LAK on r2SCAN geometries gives an O atom (bonded to 2 In, 1 Ga and 1 Zn; 3.92 Å from the defect) at interstitial H (charge +1; as a hydroxyl; nearest metals Zn at 2.3 Å, In at 2.6 Å, In at 2.6 Å, Zn at 2.6 Å and In at 3.0 Å) in amorphous oxide with a metal composition of In:Ga:Zn = 4:2:3 (remark: such values missed their lab check; a learned potential made the glass; the structure isn't a minimum in HSE06; includes a lasting rearrangement of the glass) a quadrupole coupling C_Q of ¹⁷O of 3.14 MHz.
ωB97M-V/C-PCM//B3LYP-D4 gives the aqueous reaction Si(CH3)3(OSi(CH3)3) + H2O → Si(OH)(CH3)3 + Si(OH)(CH3)3 (purely implicit solvation in pure water, undissociated molecules at 1 M) (remark: checked against only a few measurements) a Gibbs energy of reaction at 25 °C of 4.8 kJ/mol.
LAK on r2SCAN geometries gives a Zn atom (with a share of the trapped electrons; neighbours O at 1.97, 1.99 and 2.17 Å; nearest metal Ga at 2.66 Å; 1.49 Å from the defect) at an O vacancy (charge 0; the missing O was bonded to 1 Ga and 2 Zn; nearest metals Zn at 1.5 Å, Ga at 1.7 Å, Zn at 1.9 Å, Zn at 3.2 Å and Zn at 3.5 Å) in amorphous InGaZnO<sub>4</sub> quenched at 3 K/ps (remark: such values missed their lab check; a learned potential made the glass) a quadrupole coupling C_Q of ⁶⁷Zn of 13.8 MHz and a field-gradient asymmetry η of 0.42.
r2SCAN on HSE06 geometries predicts that a defect pair of As replacing Si and an O monovacancy in α-quartz SiO<sub>2</sub> in P3<sub>2</sub>21 (charge 0, spin 1/2, about C1 symmetry, nucleus: O with 2 Si at 1.62 Å, 1.62 Å from the atom with the most spin, the higher in isotropic coupling's size of 2 such) has a quadrupole coupling eQVzz/h of ¹⁷O of -4.70 MHz and a net spin on the atom (in its Voronoi cell) of 0.069 electrons.
PBE0-D3(BJ) gives the gas-phase reaction [Al(NHMe)3]2 → 2 Al(NHMe)3 (remark: not checked against measurements) a dissociation enthalpy at 298 K of 227.2 kJ/mol and a reaction entropy at 298 K and 1 bar of 205 J/(mol K).
transition-state theory on r2SCAN+rVV10 predicts that the reaction H2O(g) → OH* + H* (dissociative adsorption) at neighbouring atoms of two dimers in one row (bare Si and bare Si) on clean Si(001)-2x1 (2.36 nm² surface cell) (remark: this method missed its lab check on barriers; the path was followed in a higher electronic state) has a log10 of the rate of crossing the barrier in s⁻¹ (from the gas at 1 Torr, per free site, 1000 °C) of 4.8, a log10 of the rate constant of crossing the barrier in s⁻¹ (from the adsorbed state, 400 °C) of 11.2, a log10 of the rate constant of crossing the barrier in s⁻¹ (from the adsorbed state, 600 °C) of 11.4, a log10 of the rate constant of crossing the barrier in s⁻¹ (from the adsorbed state, 800 °C) of 11.6 and a log10 of the rate constant of crossing the barrier in s⁻¹ (from the adsorbed state, 1000 °C) of 11.8.
DFT (r2SCAN) predicts that a single O atom inserted into amorphous Ti<sub>35</sub>Si<sub>22</sub>N<sub>43</sub> (in one cell, at the highest saddle of the easiest endless path, with nearby atoms Si 1.70, Ti 1.98, Ti 2.09 Å away, without zero-point energy) (remark: not checked against measurements; for H in metallic glasses such barriers are mostly above the measured ones; a learned potential made the glass) has an activation energy of permeation (per atom, from triplet O2 gas) of -2.60 eV.
LDA on r2SCAN+rVV10 geometries predicts that an unsupported 12-cation-layer (011) slab cleaved from ferroelectric o-HfO<sub>2</sub> (Pca21) (c as the polar axis, unpassivated) (remark: not checked against measurements; it may have no barrier to the lower form; only metastable) has a vacuum level at the polarization's positive face minus that at its negative face of -2.69 eV.
harmonic transition-state theory on rev-vdW-DF2 predicts that CCHCHCH(C)O(a) → CHCHC(a) + CCHO(a) on the iridium (211) surface (remark: this method missed its lab check on barriers) has a log10 of the forward rate constant in s⁻¹ (200 °C) of 6.6, a log10 of the forward rate constant in s⁻¹ (300 °C) of 7.8, a log10 of the forward rate constant in s⁻¹ (400 °C) of 8.7 and a log10 of the backward rate constant in s⁻¹ (300 °C, per site at unit coverages) of 0.8.
hybrid DFT (HSE06) predicts that B replacing Si in zircon-type HfSiO<sub>4</sub> (charge +1, spin 1, about C2v symmetry, nucleus: B with 4 O at 1.41 to 1.55 Å, part of the defect, 1.55 Å from the atom with the most spin) (remark: a lower, rearranged state exists; in a test radical the isotropic part was over 25% off the all-electron value) has a principal ¹¹B hyperfine value (smallest in size) of -17.6 MHz, a principal ¹¹B hyperfine value (middle in size) of -17.8 MHz, a principal ¹¹B hyperfine value (largest in size) of -21.5 MHz and a core-polarization part of the isotropic ¹¹B hyperfine coupling of 1.83 MHz.
r2SCAN+rVV10 gives a Cl atom (bonded to Al of the surface) of reacted HCl (split into Cl (on Al) and H (on O)) on amorphous Al2O3 with 7.2 OH per nm² (coverage 0.90 per nm²) (remark: one small patch, and a learned potential made the glass; the surface is metastable, as it has a lower form; other products may be lower) a bond length Cl-Al (to the surface) of 2.15 Å and a height above the adsorbate-free surface's top heavy atom of 0.4 Å.
r2SCAN ΔSCF predicts that an Al atom (bonded to 3 O at 1.72 to 1.77 Å and 1 N at 1.88 Å; bonded to the added N; 2.6 Å into the amorphous Al2O3 from the electrode's outer plane) at interstitial N (1.0 Å outside the electrode's outer plane) in a stack of TiN(001)/a-Al<sub>2</sub>O<sub>3</sub>/TiN(001) (+5.2 O/nm²) (remark: atoms' shifts narrowly missed their lab check; one small model of the interface; the stack has a lower, rebuilt form; includes a wider rearrangement of the stack; atoms move off their sites; the shift's zero is unsure by a few tenths of an eV; the frozen core made Al's shifts 12% off in test molecules) has a core-level Al 2p binding-energy shift (relative to the mean line 3 to 5.5 Å from the metal in the amorphous Al2O3 without the defect) of -0.79 eV.
a collision-limit estimate on r2SCAN-D4//PBE0-D3(BJ) predicts that the gas-phase reaction MoCl5(NMe2) → MoCl5 + NMe2 (remark: not checked against measurements; the program warned about an electronic state) has a log10 of an upper bound on the high-pressure rate constant in s⁻¹ (200 °C) of 3.0, a log10 of an upper bound on the high-pressure rate constant in s⁻¹ (300 °C) of 5.8 and a log10 of an upper bound on the high-pressure rate constant in s⁻¹ (400 °C) of 7.9.
DFT-LDA predicts that polar Pca2₁ ZrO<sub>2</sub> with cation-site Ga and anion-site F fractions of 12.5% and 6.25% respectively (zero stress, single Zr<sub>28</sub>Ga<sub>4</sub>O<sub>60</sub>F<sub>4</sub> SQS, lowest-energy unconstrained switching path found, 32 f.u. reversed) (remark: not checked against measurements; its saddle is one of uniform reversal) has a switching barrier of 39.6 meV per formula unit.
rev-vdW-DF2 gives O at a subsurface interstitial site of Rh(100) (oxygen overlayer of 10.4 atoms/nm² (6 per cell), most loosely bound atom at its most stable interstitial site 2.15–4.3 Å deep, others left adsorbed) (remark: the layer reconstructs the surface, and other reconstructions may be lower) a vibrational frequency of O in the fixed host (lowest of three modes) of 533 cm⁻¹, a vibrational frequency of O in the fixed host (middle of three modes) of 571 cm⁻¹ and a vibrational frequency of O in the fixed host (highest of three modes) of 580 cm⁻¹.
DFT (r2SCAN) predicts that BaGe in Cmcm (r2SCAN-relaxed structure, c < a < b) has a ballistic conductance per area (across the (111) plane) of 0.123 ×10¹⁵ S/m².
CCSD(T)//ωB97X-D3(BJ) gives the gas-phase dissociative ionization e⁻ + AlMe2(NH2) → AlMe2 + NH2⁺ + 2 e⁻ (remark: not checked against measurements) a thermochemical threshold energy at 0 K of 15.84 eV.
DFT (r2SCAN) gives the inclusion of four cubically stacked layers on (0001) in InP in P63mc (both faces together, repeated every 55 Å) (remark: not checked against measurements; a shift away from the gap comes only from the repetition) a calculated band gap narrowing of 0.027 eV, a valence band edge relative to the perfect crystal's of -0.005 eV and a conduction band edge relative to the perfect crystal's of -0.032 eV.
r2SCAN+rVV10 gives the reaction Si-H + NH3 → Si-NH2 + H2 of one molecule with one Si-H bond in hydrogenated amorphous silicon carbide (a-SiC:H, 42 at.% H, Si<sub>40</sub>C<sub>44</sub>H<sub>60</sub> cell) (at one 1.49 Å bond picked as typical, with the attacked Si bonded to 1 H, 2 C and 1 Si, and the leaving H to 1 Si, at the transition state) (remark: the glass is a bond-switching model) a Bader charge of the attacked Si of 1.66 e, a Bader charge of the leaving H of -0.49 e, a Bader charge of the molecule's N of -1.48 e and a Bader charge of the transferred H of 0.37 e.
RPBE//rev-vdW-DF2 gives the reaction EtCpH* → (EtCp)* + H* on Al/Co-terminated CoAl(110) (EtCpH: 1-ethylcyclopentadiene) (remark: not checked against measurements) a reaction energy (each species adsorbed separately) of -0.37 eV.
r2SCAN+rVV10 with HSE06 band edges gives Sn on Cd's site in wurtzite CdS in P63mc (remark: a charge may not be stable) a zero phonon line (hole capture at charge +1) of 1.33 eV, a relaxation energy (hole capture at charge +1) of 0.69 eV, a mean phonon energy (hole capture at charge +1) of 32 meV, a lower bound on the Huang Rhys factor (hole capture at charge +1) of 21.7, a classical barrier to nonradiative capture (hole capture at charge +1) of 0.15 eV and an emission width at 300 K (hole capture at charge +1) of 0.47 eV.
PBEsol on HSE06 geometries predicts that a C self-interstitial in β-SiC (3C polytype, charge 0, spin 1, about D2d symmetry, nucleus: Si with 4 C at 1.88 to 1.90 Å, 3.05 Å from the atom with the most spin, mean of 4 alike) (remark: not a gapped ground state in this method) has a net spin on the atom (in its Voronoi cell) of 0.004 electrons.
binary-encounter-Bethe (BEB) theory on Hartree-Fock orbitals with an ωB97M-V threshold gives gaseous In(dmae) (name: (2-dimethylaminoethoxo)indium) (remark: not checked against measurements) a total electron-impact ionization cross section at 50 eV of 16.5 Å², a total electron-impact ionization cross section at 70 eV of 17.7 Å², a total electron-impact ionization cross section at 100 eV of 17.5 Å², a total electron-impact ionization cross section at 200 eV of 14.4 Å², a total electron-impact ionization cross section at 500 eV of 8.71 Å² and a total electron-impact ionization cross section at 1000 eV of 5.36 Å².
DD-PBE0 on HSE06 geometries predicts that Fe on Zr's site in monoclinic ZrO2 in P21/c (charge -1, spin 5/2, about C1 symmetry, nucleus: O with 3 Zr at 2.12 to 2.20 Å and 1 Fe at 2.34 Å, 2.34 Å from the atom with the most spin) has an isotropic ¹⁷O hyperfine coupling a of -6.22 MHz, an axial ¹⁷O hyperfine coupling b (A∥ = a + 2b) of -1.77 MHz, a quadrupole coupling eQVzz/h of ¹⁷O of -1.13 MHz and a net spin on the atom (in its Voronoi cell) of 0.043 electrons.
r2SCAN+rVV10 predicts that single-layer InSe stacked on polar single-layer Al<sub>2</sub>Te<sub>3</sub> with the α-In<sub>2</sub>Se<sub>3</sub> structure (1×1 on 1×1 unit cells, mismatch taken up by the polar layer, its dipole directed away from InSe, which is on the side with sixfold coordination) (remark: not checked against measurements) has a calculated band gap of 1.05 eV.
rev-vdW-DF2 gives the CH<sub>2</sub>NH adsorbate on Mo(111) (remark: this method missed its lab check on binding energies) a harmonic free energy of adsorption at 10 Pa (200 °C) of -1.09 eV, a harmonic free energy of adsorption at 10 Pa (300 °C) of -0.83 eV and a harmonic free energy of adsorption at 10 Pa (400 °C) of -0.57 eV.
DFT (PBEsol) predicts that polar Pca2₁ Hf<sub>0.5</sub>Zr<sub>0.5</sub>O<sub>2</sub> containing Ba on 6.25% of cation sites together with compensating O-site vacancies on 3.12% of O sites (fully relaxed, one Hf<sub>15</sub>Zr<sub>15</sub>Ba<sub>2</sub>O<sub>62</sub> special quasirandom structure (SQS), single-domain, x_1 along the long axis and x_3 along P, with P referenced to fluorite) (remark: not checked against measurements) has a piezoelectric constant d33 of -2.8 pm/V, a piezoelectric constant d31 of -1.9 pm/V, a piezoelectric constant d32 of -4.7 pm/V, a piezoelectric constant d15 of -4.5 pm/V, a piezoelectric constant d24 of 6.3 pm/V and a piezoelectric constant d33,f of a clamped film (along c) of -4.84 pm/V.
r2SCAN+rVV10//rev-vdW-DF2 predicts that HCHO* ⟶ HCO* + H* at the Si-terminated (011) facet of RhSi (MnP structure type, lattice constants b < a < c) (remark: not checked against measurements) has a reaction energy (each species adsorbed separately) of 0.44 eV.
transition-state theory on ωB97M(2)//ωB97M-V with Lindemann falloff predicts that the gas-phase reaction SiCl3OH → SiCl2O + HCl (remark: the same calculation in ωB97M-V missed its lab check on main-group rates; the saddle lies below the separated products) has a log10 of the rate constant in s⁻¹ (300 °C, in 100 Pa of N2) of -9.8.
r2SCAN+rVV10 + transition-state theory with a kT/h prefactor gives a Ge dangling bond (backed by two Si and one Ge) near the interface of SiO2 on relaxed Si0.25Ge0.75(001) (1.4 Å into the Si0.25Ge0.75 from interface 1, total charge 0, reaction: Ge• + HF → Ge-F + H) (remark: one path at one site in one model; the released atom ends up bonded, not free; not checked against measurements) a log10 of the zero-point-corrected forward rate per second (at 125 °C) of -5.2, a log10 of the zero-point-corrected forward rate per second (at 400 °C) of 2.4, a log10 of the zero-point-corrected reverse rate per second (at 125 °C) of -2.4 and a log10 of the zero-point-corrected reverse rate per second (at 400 °C) of 4.1.
r2SCAN+rVV10 gives a shorted capacitor of wurtzite GaN (0001) between Rh(111) electrodes (8 cation planes thick, fcc Rh strained to fit the film, abrupt single-domain model, at the interface that the polarization points toward) (remark: not checked against measurements) an areal density of contacts from the film's Ga to the electrode's Rh of 26.6 per nm², a shortest length of contacts from the film's Ga to the electrode's Rh of 2.44 Å and a mean length of contacts from the film's Ga to the electrode's Rh of 2.70 Å.
DFT (r2SCAN) gives Cu in Fm-3m (pure shear stress on the (110) plane in the [001] direction) a distance between the Cu-Cu neighbours that the load stretches most (at 0% shear strain) of 2.527 Å, a distance between the Cu-Cu neighbours that the load stretches most (at 1.4% shear strain) of 2.539 Å, a distance between the Cu-Cu neighbours that the load stretches most (at 3.5% shear strain) of 2.559 Å, a distance between the Cu-Cu neighbours that the load stretches most (at 7% shear strain) of 2.595 Å, a distance between the Cu-Cu neighbours that the load stretches most (at 10.5% shear strain) of 2.634 Å and a distance between the Cu-Cu neighbours that the load stretches most (at 14% shear strain) of 2.675 Å.